r2SCAN+rVV10 predicts that amorphous Ta73Ti17Si10 oxide (remark: a learned potential made the glass; this method failed its lab check; its conductivities tend to be low) has a κ at 300 K in the Allen-Feldman model of 0.695 W/(m K) and a coefficient of thermal diffusivity at 300 K of 0.313 mm²/s.
r2SCAN+rVV10 gives SnGaZnOx glass (Sn:Ga:Zn = 78:13:9) (remark: a learned potential made the glass; this method failed its lab check; its conductivities tend to be low) a κ at 300 K in the Allen-Feldman model of 0.823 W/(m K) and a coefficient of thermal diffusivity at 300 K of 0.329 mm²/s.
r2SCAN+rVV10 gives In0.48Zn0.26Zr0.26Ox glass (remark: a learned potential made the glass; this method failed its lab check; its conductivities tend to be low) a κ at 300 K in the Allen-Feldman model of 0.847 W/(m K) and a coefficient of thermal diffusivity at 300 K of 0.336 mm²/s.
r2SCAN+rVV10 gives NbTiOx glass (Nb:Ti = 76:24) (remark: a learned potential made the glass; this method failed its lab check; its conductivities tend to be low) a κ at 300 K in the Allen-Feldman model of 0.840 W/(m K) and a coefficient of thermal diffusivity at 300 K of 0.382 mm²/s.
r2SCAN+rVV10 predicts that TiHfGeOx glass (Ti:Hf:Ge = 58:37:5) (remark: a learned potential made the glass; this method failed its lab check; its conductivities tend to be low) has a κ at 300 K in the Allen-Feldman model of 0.944 W/(m K) and a coefficient of thermal diffusivity at 300 K of 0.369 mm²/s.
r2SCAN+rVV10 predicts that AlLuOx glass (Al:Lu = 68:32) (remark: a learned potential made the glass; this method failed its lab check; its conductivities tend to be low) has a κ at 300 K in the Allen-Feldman model of 0.921 W/(m K) and a coefficient of thermal diffusivity at 300 K of 0.379 mm²/s.
r2SCAN+rVV10 predicts that amorphous Al51Si25Zr24 oxide (remark: a learned potential made the glass; this method failed its lab check; its conductivities tend to be low) has a κ at 300 K in the Allen-Feldman model of 1.02 W/(m K) and a coefficient of thermal diffusivity at 300 K of 0.452 mm²/s.
r2SCAN+rVV10 predicts that amorphous Al95La5 oxide (remark: a learned potential made the glass; this method failed its lab check; its conductivities tend to be low) has a κ at 300 K in the Allen-Feldman model of 1.40 W/(m K) and a coefficient of thermal diffusivity at 300 K of 0.576 mm²/s.
r2SCAN+rVV10 gives hafnium zirconium oxynitride glass (Hf0.8Zr0.2O0.8N0.8) (remark: a learned potential made the glass; this method failed its lab check; its conductivities tend to be low) a κ at 300 K in the Allen-Feldman model of 0.829 W/(m K) and a coefficient of thermal diffusivity at 300 K of 0.338 mm²/s.
r2SCAN+rVV10 predicts that Sn–Ge–Se glass (5 at.% Sn, 26 at.% Ge and 69 at.% Se) (remark: a learned potential made the glass; this method failed its lab check; its conductivities tend to be low) has a κ at 300 K in the Allen-Feldman model of 0.146 W/(m K) and a coefficient of thermal diffusivity at 300 K of 0.114 mm²/s.
r2SCAN+rVV10 predicts that tin gallium indium oxide glass (Ga/(Sn+Ga+In) = 0.32, In/(Sn+Ga+In) = 0.3) (remark: a learned potential made the glass; this method failed its lab check; its conductivities tend to be low) has a κ at 300 K in the Allen-Feldman model of 0.817 W/(m K) and a coefficient of thermal diffusivity at 300 K of 0.328 mm²/s.
r2SCAN+rVV10 predicts that amorphous La81Al19 oxide (remark: a learned potential made the glass; this method failed its lab check; its conductivities tend to be low) has a κ at 300 K in the Allen-Feldman model of 0.726 W/(m K) and a coefficient of thermal diffusivity at 300 K of 0.345 mm²/s.
r2SCAN+rVV10 gives Ge–Te–Se glass (35 at.% Ge, 44 at.% Te and 21 at.% Se) (remark: a learned potential made the glass; this method failed its lab check; its conductivities tend to be low) a κ at 300 K in the Allen-Feldman model of 0.139 W/(m K) and a coefficient of thermal diffusivity at 300 K of 0.112 mm²/s.
r2SCAN+rVV10 predicts that Sn–As–Sb–Se glass (15 at.% Sn, 50 at.% As, 5 at.% Sb and 30 at.% Se) (remark: a learned potential made the glass; this method failed its lab check; its conductivities tend to be low) has a κ at 300 K in the Allen-Feldman model of 0.175 W/(m K) and a coefficient of thermal diffusivity at 300 K of 0.120 mm²/s.
r2SCAN+rVV10 predicts that Ge–Te–S glass (9 at.% Ge, 84 at.% Te and 7 at.% S) (remark: a learned potential made the glass; this method failed its lab check; its conductivities tend to be low) has a κ at 300 K in the Allen-Feldman model of 0.132 W/(m K) and a coefficient of thermal diffusivity at 300 K of 0.117 mm²/s.
r2SCAN+rVV10 gives hafnium zirconium aluminum oxynitride glass (Hf0.46Zr0.36Al0.18O1.56N0.233) (remark: a learned potential made the glass; this method failed its lab check; its conductivities tend to be low) a κ at 300 K in the Allen-Feldman model of 0.862 W/(m K) and a coefficient of thermal diffusivity at 300 K of 0.345 mm²/s.